DFT results

When As substituting for Bi in Zr6BiSb in Pm-3 (1 in 4) is calculated with PET-OMat-S (machine-learned potential), the substitution energy is -0.94 eV.
We ran DFT (PBEsol) on Co2NiAg in I4/mmm and found that its lattice constant a is 3.574 Å, its c lattice constant is 7.516 Å, its ρ is 9.840 g cm⁻³, its average nearest-neighbour interatomic distance is 2.527 Å and its minimum atomic pair distance r_min is 2.527 Å.